Q: What does VASP (tuned hybrid, single points) give for h⁺ in In₂O₃ (corundum) at +1.3% and +1.3% strain?
A: The self-trapping energy EST is 0.465 eV, the migration barrier is 0.264 eV and the photoionization energy of the trapped carrier is 1.76 eV.